{"formula": "In₄Pd₂CaSr", "sg": "Amm2", "xc": "r2SCAN meta-GGA", "intraband plasma frequency [eV]": 4.27, "root-mean-square Fermi velocity [×10⁵ m/s]": 6.64, "figure of merit ρ_0λ [×10⁻¹⁶ Ω m²]": 19.3, "smallest intraband plasma frequency [eV]": 3.79, "maximum plasma energy ħω_p [eV]": 4.56, "ρ_0λ along the best axis [×10⁻¹⁶ Ω m²]": 17.5}